Formula  Space group  Case  Method  Remark  Result
amorphous mixed oxide of indium, gallium and zinc in the atomic proportions 1:4:1  -  Ga atom (bonded to 4 O; 2.55 Å from the defect) at interstitial H (charge -1; as a hydroxyl; nearest metals Ga at 2.5 Å, Ga at 2.5 Å, Ga at 2.7 Å, Ga at 2.9 Å and Zn at 2.9 Å)  LAK on r2SCAN geometries  such values missed their lab check; a learned potential made the glass; metals trap two of the electrons, and in HSE06 such forms are almost never as stable as charge +1; includes a lasting rearrangement of the glass  ⁷¹Ga quadrupolar coupling constant C_Q 19.8 MHz
diamond (Fd-3m) with N on 3.12% of the C sites (5.5×10²¹ cm⁻³)  -  periodic array of neutral dopants, at the undoped r2SCAN lattice, site symmetry 3m, no spin-orbit coupling  TASK on r2SCAN geometries  not checked against measurements  calculated average energy above E_v of the dopant-induced gap band in the minority-spin channel 4.17 eV; calculated lower edge of the minority-spin impurity band in the gap relative to the VBM 3.53 eV; calculated upper edge of the minority-spin impurity band in the gap, measured from the valence band maximum 4.58 eV; minority-spin in-gap impurity band filling 0.0 %; fraction of the minority-spin in-gap impurity band localized on N 19 %; in-gap IB weight on the NN atoms of N (minority spin, ↓) 41 %
intermediate of the gas-phase ligand exchange MoO2I2 + Al(N(CH3)2)3 → MoO2(N(CH3)2)I + Al(N(CH3)2)2I  -  spin singlet, original and newly formed bonds coexisting  PW6B95-D3(BJ)//ωB97X-D3(BJ)  not checked against measurements  ΔH(298 K) relative to separated reactants -115.4 kJ/mol
clean (101̄0)-oriented GaN surface  -  C atom (bonded to H, N and 2 C; one of 2 alike) of intact adsorbed SiH3(NiPr2), at a coverage of 1.01/nm²  PBEsol ΔSCF on r2SCAN+rVV10 geometries  its lab check passed, but had no case like this; at best metastable, as a reacted form is lower  C 1s core-level binding energy (CLBE, from the surface's pre-adsorption vacuum level, aligned to one measured peak) 291.33 eV
α-quartz GeO₂  -  Ga interstitial, at the energy minimum of the migration path  r²SCAN  a rival form or path lies close; not checked against measurements  defect relaxation volume in charge state +3 at E_F = E_VBM 0.2 Å^3; V_rel (q = +3, E_F = CBM) 20.2 Å^3
perovskite SrZrO₃:(La,K) with 1 La and 1 K on the Sr sublattice, 8 formula units  -  most stable of the arrangements considered, mechanically free, symmetry Pm, pseudocubic a, b, c from shortest to longest  LDA  not checked against measurements; includes local shifts around the defects  mean Zr polar displacement along the a axis 0.000 angstrom; average Zr polar off-centering along b 0.011 angstrom; mean Zr polar displacement ⟨u_c⟩ 0.020 angstrom
antipolar o-Hf₀.₅Zr₀.₅O₂ (Pbca) with 3.12% Zn cation substitution compensated by 1.56% vacancies on the O sublattice  -  on a (001) polar-phase template at +2% epitaxial strain, in its own energetically favored orientation, one Zr₁₆Hf₁₅ZnO₆₃ quasirandom configuration  PBEsol  not checked against measurements  short lattice constant of the pseudocubic cell 4.930 angstrom; length of the middle pseudocubic axis 5.133 angstrom; longest pseudocubic axis 5.341 angstrom
clean Al(111) surface  -  Zr atom (bonded to 4 N, and to 2 Al of the surface) of intact adsorbed Zr(NMe2)4, at a coverage of 0.91/nm²  r2SCAN ΔSCF on r2SCAN+rVV10 geometries  not checked against measurements; less sure for a transition metal in a compound  core-level Zr 3d5/2 binding-energy shift (relative to Zr bonded to 4 N in gaseous Zr(NMe2)4, after adding the adsorbate-free surface's work function) -0.71 eV; initial-state part of the Zr 3d5/2 shift (relative to Zr bonded to 4 N in gaseous Zr(NMe2)4, after adding the adsorbate-free surface's work function) 1.99 eV; final-state (screening) part of the Zr 3d5/2 shift (relative to Zr bonded to 4 N in gaseous Zr(NMe2)4, after adding the adsorbate-free surface's work function) -2.70 eV
amorphous mixed oxide of indium, gallium and zinc in the atomic proportions 3:1:1  -  O atom (bonded to 1 In and 2 Ga; 3.92 Å from the defect) at an O vacancy (charge +2; the missing O was bonded to 2 In and 1 Ga; nearest metals Ga at 2.1 Å, In at 2.2 Å, In at 2.3 Å, In at 3.2 Å and Zn at 3.3 Å)  LAK on r2SCAN geometries  such values missed their lab check; a learned potential made the glass; includes a lasting rearrangement of the glass  C_Q (e²qQ/h) of ¹⁷O 4.21 MHz
HfZrO4  Pc  Mg on Hf's site next to W on Hf's site, polar orthorhombic phase, Hf and Zr in alternate (001) planes, charge +1, spin 1/2, about C1 symmetry, nucleus: Hf with 7 O at 2.02 to 2.28 Å, 2.28 Å from the atom with the most spin  HSE06  the isotropic part lacks core polarization  principal component of A(¹⁷⁷Hf) with the smallest absolute value -13.4 MHz; intermediate-magnitude principal value of the ¹⁷⁷Hf hyperfine tensor -14.3 MHz; ¹⁷⁷Hf principal hyperfine coupling constant (largest in magnitude) -16.4 MHz
amorphous mixed oxide of indium, gallium and zinc in the atomic proportions 2:3:1  -  Ga atom (bonded to 5 O at 1.85 to 2.12 Å), defect-free, melt-quenched sample 8  r²SCAN  such values missed their lab check; a learned potential made the glass  ⁷¹Ga quadrupolar coupling constant C_Q -14.8 MHz; η_Q 0.59
a-SiO₂ functionalized with OH at 4.1 groups/nm²  -  Al atom (bonded to 3 O of the surface) of the adsorbed product of the step O-H* + (O)2AlMe* → (O)3Al* + CH4 (earlier: AlMe3 monomer binds at O-H and loses Me as CH4, then the grafted group loses Me as CH4 to another O-H), at a coverage of 0.69/nm²  r2SCAN+rVV10  one small patch, and a learned potential made the glass; the surface is metastable, as it has a lower form; the product may have lower forms  smallest r(Al–O) to a substrate atom 1.68 angstrom; distance from Al to the farthest surface O atom bonded to it 1.73 angstrom; Δz above the uppermost heavy atom of the adsorbate-free surface -0.4 angstrom
orthorhombic RhSi (rhodium silicide)  Pnma, orthorhombic  migration of the I interstitial, I on a Si site with the Si atom pushed out at rest, highest saddle for 3D diffusion, I coordinated by 3 Rh and 3 Si, host Rh and Si displaced from lattice sites  r²SCAN  -  q_Bader(I) 0.14 e; V_Bader(I) 19.8 Å^3
zircon (ZrSiO₄)  -  N interstitial, at the energy minimum of the migration path  HSE06  a rival form or path lies close; not checked against measurements  defect relaxation volume in charge state -3 at E_F = E_VBM 6.5 Å^3; V_rel (q = -3, E_F = CBM) -6.7 Å^3
trifluoroacetylacetone (enol) adsorbed on Si(111), with one H on each top Si atom  -  coverage 0.87 per nm², reacted: C5H6O2F3 (with H from the surface, on Si), 1 O-H bond opened and 1 O-H bond formed  rev-vdW-DF2//r2SCAN+rVV10  not checked against measurements; other products may be lower  E_ads for reactive adsorption from the gas phase (negative if exothermic) -1.24 eV
rearranged form of bare β-Si3N4(0001)  -  one impact of a neutral 25 eV N atom, incident along the normal, aimed at a point 0.1 Å from the highest Si atom, on a line that passes 0.10 Å from Si 0.6 Å below the top and 1.66 Å from N at the top, slab at 0 K, depths below the host's highest atom, negative above it  r2SCAN molecular dynamics  one trajectory, not a mean  distance between the projectile and the closest atom at time 26.6 fs 2.02 angstrom; distance between the projectile and the closest atom at time 36.4 fs 2.35 angstrom; distance between the projectile and the closest atom at time 45.6 fs 2.91 angstrom
a-Al₂O₃-coated a-InGa₃Zn₂O₈  -  O atom (bonded to 2 Al at 1.77 to 1.78 Å and 1 Ga at 1.83 Å; 2.4 Å from the defect's centre; 0.2 Å into the amorphous Al2O3 from the interface) at an O vacancy (charge 0; 1.9 Å into the amorphous Al2O3 from the interface) in a stack  HSE06 ΔSCF  atoms' shifts narrowly missed their lab check; one small model of the interface  E_B(O 1s, with defect) − E_B(O 1s, same atom without defect) 0.24 eV
a-Ga-Zn-O (cation ratio Ga:Zn = 1:2)  -  O atom (bonded to 3 Zn; 3.14 Å from the defect) at an O vacancy holding one H (charge +1; as H on metal; the missing O was bonded to 1 Ga and 3 Zn; nearest metals Zn at 1.8 Å, Zn at 1.9 Å, Zn at 2.8 Å, Ga at 3.0 Å and Zn at 3.2 Å)  LAK on r2SCAN geometries  such values missed their lab check; a learned potential made the glass; includes a lasting rearrangement of the glass; the sign means little, as η is near 1  C_Q (e²qQ/h) of ¹⁷O -3.77 MHz
amorphous mixed oxide of indium, gallium and zinc in the atomic proportions 1:3:6  -  O atom (bonded to 1 In, 1 Ga and 1 Zn at 1.82 to 2.06 Å) (the highest in coupling of 3 such), defect-free, melt-quenched sample 7  HSE06 on r2SCAN geometries  such values missed their lab check; a learned potential made the glass  C_Q (e²qQ/h) of ¹⁷O 5.84 MHz
V_Si near the interface of SiO₂ on strain-relaxed Si₀.₅Ge₀.₅(001)  -  8.9 Å into Si₀.₅Ge₀.₅ from interface 2, local environment 2 Ge + 2 Si  r²SCAN  one site in one model; one charge is only metastable; the same calculation in HSE06 missed its lab check  Fermi level position above the Si₀.₅Ge₀.₅ VBM where the stable charge state changes between +1 and 0 -0.21 eV
clean (110)-oriented RuAl surface  -  surface Ru atom (bonded to 6 Al and 4 Ru, and to Ru of the adsorbate; 0.1 Å above the adsorbate-free surface's top heavy atom) beside intact adsorbed RuCp2, at a coverage of 1.00/nm²  PBEsol ΔSCF on r2SCAN+rVV10 geometries  its lab check passed, but had no case like this; partly dissociated, with a bond stretched by over 18%; at best metastable, as a reacted form is lower  Ru 3d5/2 CLS relative to the substrate component -0.11 eV
W(110) + 0.5 ML O (2×1, 3-fold hollow) + 7.1 Cl(ads) per nm²  -  1.13 nm² surface cell  rev-vdW-DF2//r2SCAN+rVV10  a rebuilt layer, which a real surface needn't reach; r2SCAN+rVV10 missed its lab check on level shifts  E_vac − E_F 4.89 eV; ΔWF vs. unmodified surface -0.37 eV
cubic AlAs  -  C at the As position adjacent to the H interstitial, charge state 0, C_3v symmetry  PBEsol at r2SCAN's lattice  -  C–H bond length at the defect (64-site supercell, single k-point) 1.131 angstrom
(100) HfF₄ surface  -  reaction Hf(OH)2* + 2 F* → Hf vacancy + HfF2(OH)2(g) at a top Hf atom (originally bonded to 6 F), 1.52 nm² surface cell  RPBE//r2SCAN+rVV10  not checked against measurements  etch product desorption energy 1.28 eV
the Ni vacancy on Ni/Si-terminated δ-Ni2Si(011)  -  ideal cut, lowest-energy termination  RPBE  not checked against measurements; may depend on the cell's size; may not be converged with the cell's size; this ideal face wouldn't be stable in equilibrium  ΔE_f^eff vs. stoichiometric bulk at 300 °C -0.30 eV
encounter complex for gas-phase conversion of SiH(OCH₃)₃ and BH₃ into SiH₂(OCH₃)₂ and BH₂OCH₃ by ligand exchange  -  in the singlet electronic state  ωB97M-V//ωB97X-D3(BJ)  not checked against measurements  ΔH(298 K) relative to separated reactants -76.5 kJ/mol
PtAl2  Fm-3m  Sn on Al's site  r²SCAN  not checked against measurements  Sn impurity formation energy, referenced to bulk Sn and bulk Al 0.76 eV
a-SiOₓ (x = 1.5, Si₄₄O₆₆ model)  -  reaction Si-O + NH3 → Si-NH2 + H-O of one molecule with one Si-O bond, single typical site: bond length 1.61 Å, Si under attack with 4 O neighbors, departing O with 2 Si neighbors and a bond angle of 165°  r2SCAN on r2SCAN+rVV10 geometries  the same calculation in r2SCAN+rVV10 missed its lab check on reaction energies; the glass is a bond-switching model; other bonds change too  net reaction energy E_rxn (reference: molecule in vacuum and empty glass matrix, negative values favorable) 1.54 eV
the aqueous oxidation of the Si-Si bond of SiF3-Si(GeH3)3 (a cluster model of SiGe) by peracetic acid  -  3 further explicit waters, etchant at 1 mol/L, multistep oxidation  ωB97M-V/SMD//B3LYP-D4  this method missed its lab check  reactant complex (RC) electronic energy relative to infinitely separated reactants -34.7 kJ/mol; E_el(TS1) − E_el(separated reactants) for Si–O bond formation with H transfer -20.5 kJ/mol; electronic energy of the adduct intermediate relative to the separated reactants -39.7 kJ/mol; electronic energy of transition state 2 with respect to the isolated reactants, Si-O formation, Si-Si cleavage, O-O cleavage and H transfer -12.6 kJ/mol; electronic energy of the exit-channel complex relative to the separated-reactant asymptote -567.3 kJ/mol
Ge(111):H (1 H per top Ge)  -  etch step (*Ge)SiH2F + HCl(g) → *GeH + SiH2ClF(g) (HCl breaking the last Si-Ge back bond), 1.25 nm² surface cell  HSE06-D3(BJ)//r2SCAN+rVV10  its k-points omit Γ, so the gap may be too wide  calculated initial thin-slab band gap including surface states 1.82 eV; vacuum-aligned HOMO level of the starting slab -4.96 eV; vacuum-referenced lowest unoccupied eigenvalue of the slab prior to the step -3.14 eV; calculated band gap of the thin slab at the transition state, including surface states 1.82 eV; calculated thin-slab E_gap incl. surface states after reaction and desorption of any volatile product 1.82 eV; highest occupied energy level of the slab relative to vacuum after the reaction step and removal of any gaseous product -4.88 eV
HfN  Fm-3m  He migration by the interstitial mechanism  r2SCAN+rVV10 on rescaled r2SCAN geometries  not checked against measurements  3D migration energy barrier E_m without zero-point correction 1.13 eV; ZPE-corrected 3D migration barrier (ZPE from r2SCAN) 1.12 eV
(110) face of GaAs with no preadsorbed species  -  etch step PF3(g) → F (on 1 Ga) + PF2 (on 1 As) (PF3 breaking its P-F bond), 1.35 nm² surface cell  rev-vdW-DF2//r2SCAN+rVV10  not checked against measurements  binding energy of the reactant to the surface (negative if bound) -0.34 eV; reaction energy from separated reactants to product -0.11 eV